First-principles data

crystal	symmetry	functional	L* value	color coordinate a*	yellowness (b*)	C*
Al8YLa3	R3m	r2SCAN meta-GGA	82	-3	2	3
AgGa7	Fm-3m	r2SCAN meta-GGA	97	0.00	0.00	0.00
Al2Au2Ni3	R-3m	r2SCAN meta-GGA	79	0.00	13	13
Cu3Sn	P63/mmc	r2SCAN meta-GGA	84	-2	1	3
Hf2Au2In	P42/mnm	r2SCAN meta-GGA	79	0.00	3	3
Ni2Mg3Y3	C2/m	r2SCAN meta-GGA	79	-2	0.00	2
MgZn4Sn	F-43m	r2SCAN meta-GGA	96	0.00	1	1
Co4ScGe6	I-42m	r2SCAN meta-GGA	76	-2	1	2